At the GW (G0W0@r²SCAN) level, MgSnP2 (I-42d) (start: r²SCAN) shows a computed band gap of 2.29 eV.
According to r2SCAN, InMg3Sr (No. 186) has a computed band gap of 0.00 eV.